Computed values

1. monoclinic Mg₈S₆SeTe (Cm): GGA-PBEsol mean nearest-neighbour (NN) distance of magnesium for a coordination number of 4 2.506 Å
2. Bi2Te3 (R-3m), sheet, 3 layers: HSE electron affinity 4.41 eV; vs experimental value: Bi2Te3 (R-3m): electron affinity = 5.2 eV
3. Ta2NbVO10 (Pm): GGA-PBEsol theoretical widest gap in the density of states around EF 1.592 eV, theoretical energy gap between occupied and unoccupied states 1.592 eV
4. ZrSnS₄, slab cut parallel to the (110) plane, ≈8-Å-thick layer, film plane {100} in the underlying cubic frame: HSE06@PBE theoretical energy gap 1.86 eV
5. orthorhombic TiMo₂(0 1 0) slab (Fmmm), 4.6-Å-thick slab: GGA-PBE average DOS within approximately ±0.2 eV of the Fermi level 1.550 states/eV per atom
6. monoclinic Ge₁₁Si₃ (Cm), Al substituting for Si (site 2 of 3), 1 of 9 replaced: GGA-PBEsol theoretical energy gap between occupied and unoccupied states 0.000 eV
7. V₂Cl₃Br₃, free-standing 2D crystal: WC theoretical energy gap 0.00 eV
8. trigonal Ga₃Al₃PAs₅ (P3m1), Sn substituting for As (site 5 of 5), doped with 6.67% tin: GGA-PBE lattice constant a 4.030 Å, c lattice constant 20.06 Å, doped-site bond distance d_avg, averaged over the 4 nearest neighbours 2.624 Å, per-atom volume change ΔV/V0 1.512 %
9. W2MoS4Se2 (Cm), sheet, 1 layer: PBE+D3(BJ) electron affinity 3.78 eV
10. orthorhombic CoPtAl₂ (Pmc2₁): SevenNet-0 (machine-learned potential) (remark: doubtful: it relaxed to a cell whose proportions differ from the given one's by over 8%) formation energy per atom -0.72 eV/atom
11. tetragonal Ag₂IBr(1 0 0) slab (P4/nmm), 4.3-Å-thick slab: GGA-PBE surface energy γ 0.01 J/m2
12. InAs, slab cut parallel to the (110) plane, ~13 Å thick: GGA-PBE electron affinity 4.37 eV
13. monoclinic Mg₂CdZnTeSO₂ (Pm): HSE03 theoretical energy gap 0.46 eV
14. monoclinic Cu₂PdSn (P2₁/m): MACE-MPA-0 (machine-learned potential) wavenumber of the lowest-lying optical phonon at the Brillouin zone centre (negative if imaginary) 63.22 cm^-1
15. ferroelectric LiTaO3 (R3c), (11-20) surface, 5.1 Å film: PW91 (remark: doubtful: it includes the strain energy of another functional's geometry) surface energy γ 1.04 J/m2
16. rock-salt NaCl (Fm-3m), (001) surface, 14.0 Å film: r²SCAN (remark: doubtful) closest atom–atom distance 2.743 Å
17. cubic IrInBi (F4̄3m): PET-OMAD-S (machine-learned potential) volume 22.7 Å³/atom
18. orthorhombic AlSb(1 0 0) slab (Cmcm), 8.2-Å-thick slab: DFT-LDA (remark: doubtful) average DOS within approximately ±0.2 eV of the Fermi level 0.523 states/eV per atom
19. SrBiO2Br (Cmcm): HSE theoretical energy gap 4.25 eV
20. monoclinic WReSe₄ (Cm), free-standing 2D crystal, 3-layer-thick film: optB88-vdW cleavage energy Ecl 0.42 J/m2
21. Nb4InC3 (P63/mmc): MACE-MPA-0 (machine-learned potential) arithmetic mean of the Voigt and Reuss shear moduli 114.5 GPa, Hill-averaged Young's modulus 293.9 GPa, elastic stiffness coefficient c11 392.5 GPa, elastic stiffness coefficient c12 149.2 GPa, elastic stiffness coefficient c13 153.4 GPa, elastic stiffness coefficient c33 341.2 GPa
22. B20 RhGe(0 0 1) slab (P2₁3), 4.9-Å-thick slab: GGA-PBEsol surface energy γ 1.30 J/m2
23. AlN, (001) film, about 10 Å thick, with In for the outermost Al: revPBE electron affinity 1.60 eV
24. tetragonal YSiGeTaO₈ (I4̄m2): GGA-PBE conduction-band effective mass 1.81 mₑ
25. cubic FeAl(1 1 0) slab (Pm3̄m), 6.0-Å-thick slab: GGA-PBEsol vacuum work function 4.84 eV
26. rhombohedral ScInN₂ (R3̄m), Pb substituting for In, -2% equibiaxial strain in (0001) ∥ cubic {111}, replacing 1 in every 7: GGA-PBE (remark: doubtful) net magnetic moment of the simulation cell (spin only) 0.129 μB, largest local magnetic moment (spin contribution) 0.020 μB
27. rhombohedral KBiS₂(112̄0) slab (R3̄m), 4.2-Å-thick slab: GGA-PBE ionisation energy 4.55 eV
28. monoclinic SnAu₂Ag₄In₅ (Cm): r²SCAN calculated density 9.807 g/cc, average nearest-neighbor distance 2.841 Å, lattice constant a 9.340 Å, unit-cell edge length b 5.945 Å, c lattice constant 9.669 Å, conventional-cell β 106.7 deg
29. tetragonal LiAg₃Be₄P₄ (I4mm): GGA-PBE volume 14.3 Å³/atom
30. orthorhombic Ga₃Al₂P₂As₃(1 0 0) slab (Imm2), 6.0-Å-thick slab: GGA-PBE ionisation energy 5.31 eV
31. trigonal SiGe₁₁ (P3m1), Ga substituting for Si, 1 of 4 replaced: GFN1-xTB (tight binding) theoretical energy gap between occupied and unoccupied states 0.000 eV
32. 9R-ZnS (R3m), (11-20) surface, 7.7 Å film: DFT-LDA ionisation energy 6.14 eV; vs experimental value: ZnS (phase not stated): ionisation energy = 7.5 eV